Computed values

formula & symmetry & system & functional & specific surface energy [J m⁻²] \\
\hline
D0a NbNi$_3$ & - & (001) facet, terminated by 2 Ni, with Ni beneath & r2SCAN & 2.35 \\
TaMoN & #129 & (100) facet, TaMoN-terminated, with TaMoN beneath & r2SCAN & 3.39 \\
MgScRhO4 & Imma & (110) surface, ending in half a plane of Mg over 2 O & r2SCAN & 1.56 \\
CsLa2CuSe4 & Cmcm & (100) surface, ending in CsLa2CuSe4 over CsLa2CuSe4 & r2SCAN+rVV10 & 0.75 \\
HfZr$_3$N$_4$ & #166 & (0001) facet, terminated by a half-occupied layer of Hf, with N beneath & r2SCAN & 2.99 \\
Li3NdBi2 & P-3m1 & (01-11) surface, ending in half a plane of Li over Li and Bi & r2SCAN & 0.49 \\
Sr3PdIrO6 & C2/c & (111) surface, ending in Sr over Sr and 2 O & r2SCAN & 0.95 \\
CaPdIn & Pnma & (101) surface, ending in CaPd over Ca & r2SCAN & 0.83 \\
C7H8CuIN2O & P-1 & (010) surface, ending in H (out of CH) over 2 H, C, H, CO, C, CNH2, C, C (out of CH) and CH & r2SCAN+rVV10 & 0.18 \\
Ca$_2$Mg$_2$As$_3$ & #12 & (010) facet, Ca$_2$Mg$_2$As$_3$-terminated, with Ca$_2$Mg$_2$As$_3$ beneath & r2SCAN & 0.92 \\
ScIr$_3$B$_2$ & #191 & (0001) facet, terminated by a half-occupied layer of ScB$_2$, with 3 Ir beneath & r2SCAN & 2.40 \\
Ti$_4$InN & #63 & (010) facet, terminated by 2 Ti, with TiInN beneath & r2SCAN & 2.02 \\